crystal & space group & functional & result \\
\hline
FrSnBr₃ (francium tin bromide) & Pm-3m, #221 & r2SCAN+rVV10 & occupation n_5s per Sn atom 1.9; centroid of the occupied Sn 5s PDOS (E_VBM = 0) -6.66 eV; occupation n_5p per Sn atom 1.6; occupation n_4p per Br atom 5.5; centroid of the occupied Br 4p PDOS (E_VBM = 0) -3.98 eV \\
Nb₂InC (niobium indium carbide) & R3m, #160 & r²SCAN & interband part of Im ε(ω) at a photon energy of 0.5 eV 16; interband part of Im ε(ω) at a photon energy of 0.75 eV 19; interband part of Im ε(ω) at a photon energy of 1 eV 25; interband part of Im ε(ω) at a photon energy of 1.25 eV 21; interband part of Im ε(ω) at a photon energy of 1.5 eV 23; interband part of Im ε(ω) at a photon energy of 2 eV 18 \\
Ni7Pd3 & C2/m & r²SCAN & mean atoms-in-molecules (AIM) charge on Ni 0.15 e; mean atoms-in-molecules (AIM) charge on Pd -0.36 e \\
Heusler Cu2TiIn & Fm-3m & r²SCAN & compression modulus 135 GPa \\
intermetallic La₃Pt₈Sn & R3m, #160 & r²SCAN & volume-normalised absorption cross-section of a small spherical particle in water over 400–700 nm 12 μm²/μm³; volume-normalised absorption cross-section of a small spherical particle in water over 700–1350 nm 5.3 μm²/μm³ \\
intermetallic ZrTiMnIr & F-43m, #216 & r²SCAN & real part ε1 of the complex permittivity for 633 nm light 16; imaginary dielectric function ε2(633 nm) 33 \\
intermetallic LaZrAu₂Ga₂ & P-6m2, #187 & r²SCAN & ρλ figure of merit along the worst transport axis 22.7 ×10⁻¹⁶ Ω m²; charge-current spin polarization Pj 7 % \\
MgCoFe₄O₈ (magnesium cobalt iron oxide) & R3m, #160 & r2SCAN+U & local magnetic moment on Co -2.42 μ_B \\